Q: What does DFT (r2SCAN) give for cubic Sr12Au6In (#204)?
A: The dip position in the reflection spectrum is 430 nm and the reflectivity at the dip is 35 %.

Task: estimate the DFT (r2SCAN) result for Hf2RhPt5 (Pbam).
Answer: dip position in the reflection spectrum 550 nm and reflectivity at the dip 49 %

Task: estimate the DFT (r2SCAN) result for La3Pd4Ge2Si2 (Immm).
Answer: dip position in the reflection spectrum 530 nm and reflectivity at the dip 36 %

Q: What does r2SCAN+U give for cubic LaCu3Ni4O12 (#204)?
A: The dip position in the reflection spectrum is 400 nm and the reflectivity at the dip is 23 %.

Task: estimate the DFT (r2SCAN) result for SrScIn2 (P4/mmm).
Answer: dip position in the reflection spectrum 460 nm and reflectivity at the dip 51 %

Q: What does DFT (r2SCAN) give for orthorhombic Sc2Ir2Ga (#71)?
A: The dip position in the reflection spectrum is 560 nm and the reflectivity at the dip is 40 %.

Q: What does DFT (r2SCAN) give for tetragonal ScTiS (#129)?
A: The dip position in the reflection spectrum is 570 nm and the reflectivity at the dip is 39 %.

Q: What does DFT (r2SCAN) give for cubic MgZr6Zn23 (#225)?
A: The dip position in the reflection spectrum is 490 nm and the reflectivity at the dip is 45 %.

Task: estimate the DFT (r2SCAN) result for SrCd2Ga2 (I4/mmm).
Answer: dip position in the reflection spectrum 660 nm and reflectivity at the dip 44 %

Q: What does DFT (r2SCAN) give for rhombohedral TaRu3 (#166)?
A: The dip position in the reflection spectrum is 480 nm and the reflectivity at the dip is 60 %.

Task: estimate the DFT (r2SCAN) result for cubic Yb2CdPb (#225).
Answer: dip position in the reflection spectrum 540 nm and reflectivity at the dip 54 %

Task: estimate the DFT (r2SCAN) result for hexagonal Sc2ZrAl6 (#191).
Answer: dip position in the reflection spectrum 570 nm and reflectivity at the dip 47 %

Q: What does DFT (r2SCAN) give for orthorhombic AcNiGa2 (#65)?
A: The dip position in the reflection spectrum is 460 nm and the reflectivity at the dip is 42 %.

Q: What does DFT (r2SCAN) give for orthorhombic SrIrAl4 (#63)?
A: The dip position in the reflection spectrum is 400 nm and the reflectivity at the dip is 51 %.

Q: What does DFT (r2SCAN) give for La2BiO2 (I4/mmm)?
A: The dip position in the reflection spectrum is 580 nm and the reflectivity at the dip is 9 %.

Task: estimate the r2SCAN+rVV10 result for rhombohedral La2IrS (#166).
Answer: dip position in the reflection spectrum 400 nm and reflectivity at the dip 35 %

Task: estimate the DFT (r2SCAN) result for orthorhombic SrPd3Sn (#74).
Answer: dip position in the reflection spectrum 620 nm and reflectivity at the dip 48 %

Q: What does DFT (r2SCAN) give for C15 LaMg2?
A: The dip position in the reflection spectrum is 720 nm and the reflectivity at the dip is 66 %.

Task: estimate the DFT (r2SCAN) result for hexagonal TiMnSn (#194).
Answer: dip position in the reflection spectrum 410 nm and reflectivity at the dip 42 %

Q: What does DFT (r2SCAN) give for Sc2MgNb (Cmmm)?
A: The dip position in the reflection spectrum is 480 nm and the reflectivity at the dip is 51 %.

Task: estimate the DFT (r2SCAN) result for hexagonal MgZn5 (#191).
Answer: dip position in the reflection spectrum 570 nm and reflectivity at the dip 67 %

Q: What does DFT (r2SCAN) give for NbPd4Al5 (P4/mmm)?
A: The dip position in the reflection spectrum is 410 nm and the reflectivity at the dip is 34 %.

Task: estimate the DFT (r2SCAN) result for Fe3Co5 (Fmmm).
Answer: dip position in the reflection spectrum 600 nm and reflectivity at the dip 53 %

Q: What does r2SCAN+U give for hexagonal NiAuO2 (#194)?
A: The dip position in the reflection spectrum is 520 nm and the reflectivity at the dip is 14 %.

Task: estimate the DFT (r2SCAN) result for orthorhombic NbNi2Ir (#59).
Answer: dip position in the reflection spectrum 540 nm and reflectivity at the dip 59 %

Q: What does DFT (r2SCAN) give for CuAuBe4 (F-43m)?
A: The dip position in the reflection spectrum is 450 nm and the reflectivity at the dip is 36 %.

Q: What does r2SCAN+rVV10 give for tetragonal BaPdAgSb2 (#129)?
A: The dip position in the reflection spectrum is 510 nm and the reflectivity at the dip is 34 %.

Task: estimate the DFT (r2SCAN) result for orthorhombic Ba3Zn8 (#71).
Answer: dip position in the reflection spectrum 410 nm and reflectivity at the dip 42 %

Task: estimate the DFT (r2SCAN) result for orthorhombic NbCuZnGa (#47).
Answer: dip position in the reflection spectrum 610 nm and reflectivity at the dip 39 %

Q: What does DFT (r2SCAN) give for orthorhombic MgRuSb (#62)?
A: The dip position in the reflection spectrum is 610 nm and the reflectivity at the dip is 44 %.

Task: estimate the DFT (r2SCAN) result for hexagonal Tb5Si3C (#193).
Answer: dip position in the reflection spectrum 690 nm and reflectivity at the dip 41 %

Task: estimate the DFT (r2SCAN) result for tetragonal Y2MgIr4Si3 (#115).
Answer: dip position in the reflection spectrum 400 nm and reflectivity at the dip 44 %